a hydrogen-like model (on r2SCAN+rVV10's band mass) gives La_Mg in tetragonal MgIn2SnAs4 (I-42m) (remark: a hydrogen-like estimate) a HSE06 ionization energy of the deepest defect level, measured from the nearer band edge of 0.01 eV and an EC − ED for La (HSE06) of 0.01 eV.
a hydrogen-like model (on r2SCAN's band mass) gives Br on S's site in Cd5SeS4 (R3m) (remark: a hydrogen-like estimate) a HSE06 ionization energy of the deepest defect level, measured from the nearer band edge of 0.02 eV and an EC − ED for Br (HSE06) of 0.02 eV.
a hydrogen-like model (on r2SCAN's band mass) predicts that F_O in monoclinic gallium sesquioxide (remark: a hydrogen-like estimate) has a HSE06 ionization energy of the deepest defect level, measured from the nearer band edge of 0.03 eV and an EC − ED of the dopant (HSE06) of 0.03 eV.
a hydrogen-like model (on r2SCAN+rVV10's band mass) predicts that Hf_In in cubic ordered In0.75Al0.25Sb (P-43m) (remark: a hydrogen-like estimate) has a HSE06 ionization energy of the deepest defect level, measured from the nearer band edge of 0.00 eV and an EC − ED for Hf (HSE06) of 0.00 eV.